Calculated properties

Compound	Case	Theory	Remark	Energy per atom relative to the bulk metal [eV]
adsorbed palladium cluster of 4 atoms on the clean W-terminated WC(0001) surface	lowest-energy structure found, unreacted with the surface	RPBE	the same calculation in r2SCAN+rVV10 missed its lab check; a larger cell may hold a lower, longer shape; this method wrongly makes the bulk metal magnetic	-0.72